DFT results

* CrO⁻ + OH dissociation channel of gas-phase CrO(OH)⁻: ωB97M-V//ωB97X-D3(BJ) (remark: not checked against measurements; a ground state's spin is unsure) dissociation energy at 0 K 4.55 eV
* free-standing 2H-WS2 monolayer containing Fe_W beside V_S: rev-vdW-DF2 (remark: a lower bound, as the guest's own compounds aren't counted; not checked against measurements) formation energy of the neutral defect under W-rich conditions, with μ_Fe referenced to bcc Fe 3.16 eV, formation energy of the neutral defect under S-rich conditions, with μ_Fe referenced to bcc Fe 1.92 eV
* wurtzite ZnO in P63mc, Ti on Zn's site, with the pure elements as reservoirs: HSE06 hybrid DFT (remark: a hybrid suits this metal reservoir poorly; not checked against measurements) E_form (E_F at midgap) -5.26 eV, favored charge state for the Fermi level at the gap center 2 e, ΔE_f(q = +2) with the Fermi energy at the VBM -7.80 eV
* amorphous GaZnO_x (Ga/Zn = 1/5), Zn atom (neighbours O at 1.95, 1.98, 2.03 and 2.13 Å; nearest metal Zn at 2.87 Å; 3.05 Å from the defect) at an O vacancy (charge +1; the missing O was bonded to 4 Zn; nearest metals Zn at 1.8 Å, Zn at 2.3 Å, Zn at 2.5 Å, Zn at 2.7 Å and Zn at 3.1 Å): LAK on r2SCAN geometries (remark: not checked against measurements; a learned potential made the glass; it may ionize in a larger cell; the isotropic part lacks core polarization; this form is never the stable one in HSE06) isotropic part of the ⁶⁷Zn hyperfine interaction 21.6 MHz, smallest-magnitude ⁶⁷Zn A-tensor principal component 19.4 MHz, intermediate-magnitude principal value of the ⁶⁷Zn hyperfine tensor 20.5 MHz, largest-magnitude principal value of the ⁶⁷Zn hyperfine tensor 25.0 MHz